Simulation summary

Compound; Space group; Method; Remark; Result
Ba8In3; Pm-3m; r²SCAN; -; "mean Bader basin volume (Ba) 47.9 Å³; mean Bader basin volume (In) 73.6 Å³"
Y2Ir4CuSi3; P-4m2; r²SCAN; metallic, and in good metals electrons carry most of the heat; "bulk over shear modulus 3.49; longitudinal sound speed 4.88 km/s; transverse sound speed 2.22 km/s; mean sound speed 2.50 km/s; Debye temperature 292 K; minimum lattice thermal conductivity 0.80 W/(m K)"